Computed values

formula  system  method  remark  result
Ni substituting for Cu at the Σ5 (310)[001] symmetric tilt grain boundary in θ-CuAl2  2.2 solute atoms per nm²  PBEsol + Landauer transport  the same calculation in r2SCAN missed its lab check on pure metals' clean boundaries; may include another fault beside the boundary; may not be converged  specific resistance added to the clean boundary's 0.024 fΩ m²; specific resistance 0.471 fΩ m²; mean electron reflection probability 31.0 %; Landauer conductance per area 0.6596 ×10¹⁵ S/m²
unsaturated Si bond (back bonds to two Si and one O) near SiO2/Si(001), model 3  0.7 Å into the Si from interface 2, total charge 0, reaction: Si• + H2O → Si-OH + H  RPBE  one path at one site in one model; the bonds that change differ from those named; the released atom ends up bonded, not free; only one step of a longer route, starting from an intermediate; not checked against measurements  energy of the transition state relative to the neutral dangling bond alone and H2O in the gas 1.44 eV; energy of the final state relative to the neutral dangling bond alone and H2O in the gas 0.65 eV